{"compound": "Zn5Be3As4I4", "space_group": "P1, triclinic", "method": "HSE06", "computed band gap [eV]": 3.01}
{"compound": "GaY4Te3", "space_group": "P2/c, monoclinic", "method": "PBEsol", "computed band gap [eV]": 0.00}
{"compound": "Cd14PbTe16", "space_group": "P-42m, tetragonal", "method": "HSE06", "computed band gap [eV]": 0.64}
{"compound": "LiCuGa2O4", "space_group": "P21", "method": "HSE06", "computed band gap [eV]": 1.51}
{"compound": "SnCrAsO6", "space_group": "P4_2nm, tetragonal", "method": "HSE06", "computed band gap [eV]": 3.70}
{"compound": "BAs3O6", "space_group": "P1, triclinic", "method": "HSE06", "computed band gap [eV]": 5.59}
{"compound": "RhAuS2", "space_group": "P6_3/mmc, hexagonal", "method": "r²SCAN+rVV10", "computed band gap [eV]": 0.84}
{"compound": "V5MnNa18Cl36", "space_group": "P-1, triclinic", "method": "HSE06", "computed band gap [eV]": 1.86}